rutile TiO$_{2}$ (space group P4$_{2}$/mnm), nearest-neighbor F$_{\mathrm{O}}$–F$_{\mathrm{O}}$ pair, charge 0, spin 1, about C2 symmetry, nucleus: O with 3 Ti at 1.87 to 2.03 Å, 2.03 Å from the atom with the most spin, mean of 2 alike / PBEsol on HSE06 geometries (remark: the sign means little, as η is near 1) / ¹⁷O C$_{Q}$ 0.93 MHz
baddeleyite-type HfO$_{2}$, nearest-neighbor Lu$_{\mathrm{Hf}}$–V$_{\mathrm{O}}$ pair, charge 0, spin 1/2, on the O site with 3 Hf at a mean 2.08 Å, about C1 symmetry, nucleus: Hf with 7 O at 2.04 to 2.25 Å, 3.38 Å from the atom with the most spin / HSE06 / Voronoi spin population of the atom 0.005 electrons / atomic d spin population ρ$_{d}$ (PAW sphere) 0.004 electrons
gas-phase dissociative ionization e⁻ + SbMe2(OiPr) → SbMe(OiPr) + CH3⁺ + 2 e⁻ / CCSD(T)//ωB97X-D3(BJ) (remark: not checked against measurements) / reaction threshold energy from thermochemistry at 0 K 12.31 eV
amorphous TiSi2O6, one H2O molecule, at one cell's bottleneck, in a ring of 1 Ti, 5 Si and 6 O atoms, centred 1.7 Å from the nearest atom of the undisturbed glass, closest contact H to O 1.68 Å / r2SCAN on r2SCAN+rVV10 geometries (remark: not checked against measurements; a learned potential made the glass) / permeation barrier (highest point on the lowest-barrier path through the glass, relative to the free gas) 0.47 eV / activation energy for diffusion, from the most stable site to the top of the easiest path through the glass 1.13 eV
clean m-WO$_{3}$(001) surface with an adsorbed Cu_5 cluster, adsorbed without reacting with the surface / rev-vdW-DF2 (remark: the same calculation in r2SCAN+rVV10 missed its lab check; the flat form isn't level) / E(heaped or upright) − E(flat-lying) -0.38 eV
amorphous In-Zn-O with In:Zn = 1:5, O atom (bonded to 1 In and 2 Zn; 2.76 Å from the defect) at interstitial H (charge +1; as a hydroxyl; nearest metals Zn at 2.4 Å, Zn at 2.4 Å, Zn at 2.6 Å, Zn at 2.6 Å and In at 2.7 Å) / HSE06 on r2SCAN geometries (remark: such values missed their lab check; a learned potential made the glass) / nuclear quadrupole coupling constant C_Q of ¹⁷O 3.14 MHz
(Mg, Ta) co-doped monoclinic HfO$_{2}$ (P21/c) with 3.12% Mg and 6.25% Ta on the cation sites, fully relaxed Hf$_{29}$Ta$_{2}$MgO$_{64}$ supercell, one special quasi-random structure / r2SCAN+rVV10 / average effective coordination number of Ta 6.7 / average first-shell bond length of Ta 2.045 Å / average effective coordination number of Hf 6.7 / average first-shell bond length of Hf 2.123 Å / average effective coordination number of Mg 6.3 / average first-shell bond length of Mg 2.152 Å
initially bare β-Si$_{3}$N$_{4}$(10-10) surface at an adsorbed H coverage of 4.5 nm⁻², removal of one surface atom as NH3(g), surface area of 1.32 nm² per cell / rev-vdW-DF2//r2SCAN+rVV10 (remark: not checked against measurements; a rebuilt layer, which a real surface needn't reach; an upper bound) / ΔE$_{rem}$ (minimum over sites found, any ligands supplied by the surface) 4.85 eV
Ni$_{3}$Al (space group Pm-3m), chlorine hopping between interstitial positions, exposed to Cl$_{2}$ at 1 bar, extrapolated from infinite dilution, ignoring compound formation / r2SCAN + harmonic transition-state theory (remark: not checked against measurements; run without spin, though r2SCAN would give the crystal moments; the small cell strains the interstitial, raising its energy; the small cell strains the saddle, raising its energy) / log10 permeability in atoms/(m·s) at 100 °C -53.7 / log10 permeability in atoms/(m·s) at 400 °C -21.7 / log10 permeability in atoms/(m·s) at 800 °C -6.9
hydroxylated wurtzite ZnO(0001) surface with 5.6 OH per nm² in bridge sites, surface Zn atom (bonded to H and 3 O; 1.0 Å below the adsorbate-free surface's top heavy atom) beside reacted SiH4 (split into SiH3 (on O) and H (on Zn)), 0.92 nm⁻² coverage / HSE06 ΔSCF on r2SCAN+rVV10 geometries (remark: its lab check passed, but had no case like this; the slab has an unscreened polarization field; the slab's own field lowers the top's lines by roughly 0.2 eV against the substrate's; other products may be lower) / Zn 2p3/2 binding energy shift relative to the substrate peak -0.13 eV
the transition state of the gas-phase ligand exchange Mo(CH2CHCH2)4 + AlH3 → MoH(CH2CHCH2)3 + AlH2(CH2CHCH2), singlet path, step 1 of 2 / ωB97X-D3(BJ) / r_Al–C (bond formed during the reaction) 2.25 Å / Mayer bond order of the new Al–C bond made by the reaction 0.51
amorphous In-Ga-O with In:Ga = 1:2, Ga atom (with a share of the trapped electrons; neighbours O at 1.85, 1.86 and 2.00 Å; nearest metal In at 2.79 Å; 1.47 Å from the defect) at an O vacancy (charge 0; the missing O was bonded to 2 In and 1 Ga; nearest metals Ga at 1.5 Å, In at 1.8 Å, In at 2.3 Å, Ga at 3.4 Å and Ga at 3.4 Å) / r²SCAN (remark: such values missed their lab check; a learned potential made the glass) / ⁷¹Ga quadrupolar coupling constant C_Q 19.5 MHz / EFG tensor asymmetry 0.52